DFT results

## alpha-aluminium oxide (space group R-3c, no. 167), chlorine–zirconium defect pair (Cl_O–Zr_Al), charge +1, spin 1/2, about C1 symmetry, nucleus: Al with 6 O at 1.80 to 1.99 Å, 3.18 Å from the atom with the most spin
r2SCAN on HSE06 geometries results
quadrupole coupling eQVzz/h of ²⁷Al: -4.05 MHz
net spin on the atom (in its Voronoi cell): 0.005 electrons

## monoclinic HfO2 (space group P21/c), C on O's site next to a vacancy of O, on the O site with 4 Hf neighbours at a mean 2.20 Å and the O site with 3 Hf neighbours at a mean 2.08 Å, net spin 1 μB at charge +1 and 0 μB at charge 0
r2SCAN + one-dimensional multiphonon theory with HSE06 coupling results
remark: one charge is never the lowest (negative U); other routes probably dominate; such values missed their lab check badly, and real capture can be far faster
direct multiphonon capture cross-section at 300 K (electron capture at charge +1): 7.1e-24 cm²

## amorphous In-Zn-O with In:Zn = 1:2, Zn atom (bonded to 4 O; to 5 O without the defect; 2.68 Å from the defect) at an O vacancy holding one H (charge +1; as H on metal; the missing O was bonded to 3 In and 2 Zn; nearest metals Zn at 1.9 Å, In at 2.1 Å, In at 2.5 Å, In at 2.7 Å and Zn at 2.7 Å)
r²SCAN results
remark: not checked against measurements; a learned potential made the glass; without the cell's charged background, about 0.2 eV higher per unit of positive charge; with the core hole its sign may differ
initial-state Zn 1s binding-energy shift (relative to its element's mean in the defect-free film): -0.08 eV
initial-state Zn 1s binding-energy shift (relative to the same atom without the defect): -0.06 eV

## ClF3 on clean In0.5Ga0.5As(110), coverage 0.69 per nm², reacted: split into Cl (on As and In), F (on Ga), F (on In) and F (on Ga and In), 3 Cl-F bonds opened
RPBE-D3//r2SCAN+rVV10 results
remark: the same calculation in r2SCAN+rVV10 missed its lab check; the alloy is an ordered stand-in; other products may be lower
reactive adsorption energy from the gas (negative if exothermic): -7.94 eV

## amorphous In-Ga-Zn oxide (In:Ga:Zn = 3:2:1), O atom (bonded to 1 In and 2 Ga; 3.25 Å from the defect) at an O vacancy (charge 0; the missing O was bonded to 1 In and 2 Ga; nearest metals Ga at 1.5 Å, In at 1.9 Å, Ga at 2.2 Å, Ga at 3.4 Å and Ga at 3.5 Å)
r²SCAN results
remark: not checked against measurements; a learned potential made the glass; with the core hole its sign may differ
initial-state O 1s binding-energy shift (relative to its element's mean in the defect-free film): -0.23 eV
initial-state O 1s binding-energy shift (relative to the same atom without the defect): -0.10 eV

## amorphous In-Ga-Zn oxide (In:Ga:Zn = 1:1:4), Zn atom (bonded to 4 O; 3.48 Å from the defect) at interstitial H (charge +1; as a hydroxyl; nearest metals Zn at 2.4 Å, Ga at 2.4 Å, Zn at 2.6 Å, In at 2.7 Å and Ga at 3.3 Å)
LAK on r2SCAN geometries results
remark: such values missed their lab check; a learned potential made the glass; includes a lasting rearrangement of the glass
quadrupole coupling C_Q of ⁶⁷Zn: 21.4 MHz

## NH3* dissociation to NH2* + H* on the Ru/Si termination of CsCl-type RuSi(110), N-precovered at 6.2 nm⁻², in-plane cell area 0.97 nm²
RPBE//rev-vdW-DF2 results
remark: the surface itself rearranges
activation barrier from the adsorbed reactant: 1.44 eV
energy of the transition state less that on the clean surface, both relative to the gas: -0.31 eV

## zinc-blende gallium monoarsenide (space group F-43m, no. 216), arsenic–boron defect pair (As_Ga–B_Ga), charge +1, spin 1/2, about Cs symmetry, nucleus: As with 1 B at 2.13 Å, 2 Ga at 2.51 Å and 1 As at 2.65 Å, with the most spin
r2SCAN on HSE06 geometries results
quadrupole coupling eQVzz/h of ⁷⁵As: 95.2 MHz
net spin on the atom (in its Voronoi cell): 0.264 electrons